| compound | space group | system | functional | remark | calculated band gap [eV] |
|---|---|---|---|---|---|
| Si2CN4 | Aea2 | -1% biaxial strain in the (001) plane | hybrid DFT (HSE06) | - | 5.83 |
| rhombohedral SrMgS2O8 | R-3, rhombohedral | at the lattice parameters of BaMgS2O8 | PBE0+SOC | - | 8.40 |
| AuAsO4 | C2/c | - | r2SCANh | - | 3.22 |
| hexagonal Zr4C2SSe | P-6m2, hexagonal | - | HSE03+SOC | - | 0.00 |
| hexagonal V4InGeN2 | P-6m2, hexagonal | - | hybrid DFT (HSE06) | - | 0.00 |
| rhombohedral CaBi2ZrO6 | R3, rhombohedral | 6 GPa | v2-sregTM | - | 3.20 |
| cubic FeTe | Fm-3m, cubic | - | DFT-PBEsol | not the ground state | 0.00 |
| tetragonal ordered Ga0.75Al0.25Sb | P-4m2, tetragonal | - | DD-r2SCANH+SOC | - | 0.79 |
| tetragonal TiAu2Zn | P4/mmm, tetragonal | - | LDA+SOC | - | 0.00 |
| hexagonal Mg2LaZn3 | P6/mmm, hexagonal | - | hybrid DFT (HSE06) | - | 0.00 |
| tetragonal Mg3BN3 | P4/mmm, tetragonal | shear strain of +1.2% between the [110] and [001] directions | OFR2 | - | 0.32 |
| monoclinic Fr2Ga2Bi2O | C2/m, monoclinic | - | r2SCANh | - | 0.68 |